With a tunnelling model on HSE06 + SOC, we obtain for silicon contacted by amorphous Mo₀.₃₃Si₀.₆₇ (sample 2) with Sn in place of Si at site 1 of plane 4 (4 neighboring Si atoms) a common logarithm of the specific contact resistance ρ_c in Ω·cm² of -9.11.